Computed values

Task: estimate the DFT-r2SCAN result for the (010) surface of Ga<sub>4</sub>BNP<sub>4</sub> (space group Cm) (7.2 Å thick layer).
Answer: ionization potential 5.36 eV

Q: What does DFT-PBEsol give for the (100) surface of In<sub>2</sub>CuPSe<sub>2</sub> (space group I-4m2) (8.2 Å thick layer)?
A: The ionization potential is 4.72 eV.

Task: estimate the DFT-HSE06 result for the (010) surface of Sn<sub>2</sub>CdPbTe<sub>4</sub> (space group C2/m) (4.4 Å thick layer).
Answer: ionization potential 5.07 eV

Q: What does rVV10 give for an isolated sheet of HgSnSe<sub>2</sub> (space group R3m) (thickness 1 layer) (remark: doubtful)?
A: The ionization potential is 5.09 eV.

Task: estimate the DFT-PBEsol result for the (001) surface of V<sub>2</sub>SrO<sub>6</sub> (space group C2/c) (11.2 Å thick layer).
Answer: ionization potential 6.65 eV

Q: What does DFT-PBEsol give for the (001) surface of IrAsTe (space group P2<sub>1</sub>/c) (15.5 Å thick layer)?
A: The ionization potential is 4.89 eV.

Task: estimate the MS1 result for the (110) surface of Ba2AuP (space group Fm-3m) (11.0 Å film).
Answer: ionization potential 2.97 eV

Q: What does DFT-HSE06 give for the (001) surface of ZnNi<sub>4</sub>O<sub>5</sub> (space group Immm) (21.9 Å thick layer) (remark: not the ground state)?
A: The ionization potential is 5.13 eV.

Q: What does DFT-HSE06 give for the (100) surface of Gd2S3-type Sc2O3 (space group Pnma) (11.2 Å film)?
A: The ionization potential is 7.57 eV.

Task: estimate the r2SCAN+D3(BJ)-ATM result for the (100) surface of In<sub>2</sub>AgAsSe<sub>2</sub> (space group I-4m2) (8.5 Å thick layer).
Answer: ionization potential 4.70 eV

Q: What does DFT-r2SCAN give for the (001) surface of beta-RbSiH<sub>3</sub> (13.2 Å thick layer)?
A: The ionization potential is 4.48 eV.

Task: estimate the PBEsol+D3 result for the (010) surface of Sn<sub>2</sub>SrCs<sub>2</sub>Se<sub>4</sub> (space group C2/m) (6.3 Å thick layer) (remark: doubtful: the cells may differ in a second way, such as a distortion that only some of them made, so their differences needn't come from the stated change).
Answer: ionization potential 4.29 eV

Task: estimate the vdW-DF-cx result for the (11-20) surface of AuRbCsCl (space group R3m) (9.6 Å thick layer).
Answer: ionization potential 4.12 eV

Task: estimate the DFT-r2SCAN result for the (100) surface of ZnAgPS<sub>4</sub> (space group I-4) (14.2 Å thick layer).
Answer: ionization potential 6.29 eV

Task: estimate the vdW-DF2 result for the (001) surface of ZrKF<sub>5</sub> (space group Immm) (4.6 Å thick layer).
Answer: ionization potential 9.50 eV

Task: estimate the HISS result for the (010) surface of AgRbH<sub>2</sub>Br<sub>4</sub> (space group I222) (12.1 Å thick layer).
Answer: ionization potential 7.22 eV